At the r2SCAN level, Ni substituting for Si at the (112)[1-10] symmetric tilt grain boundary in C11b MoSi2 (1.22 solute atoms per nm²) shows a closest Ni-Si approach of 2.16 Å, a closest Ni-Mo approach of 2.55 Å, a Q_Bader of solute Ni of -0.76 e and a Δδn (normal expansion, relative to clean GB) of -0.04 Å.